Q: What does HSEsol give for a 2D sheet of Pb2SSe (ε_biax = -0.8% in plane) (remark: doubtful)?
A: The ionisation energy is 4.55 eV.

Q: What does DFT-r2SCAN give for K2Te5 (C2/m)?
A: The effective mass of electrons is 0.16 m₀.